DFT results

## tetragonal Sc2PdSb3 [P-4m2]
SevenNet-l3i5 (machine-learned potential) results
remark: doubtful: it relaxed to a cell whose proportions differ from the given one's by over 8%
volume per atom: 23 Å³/atom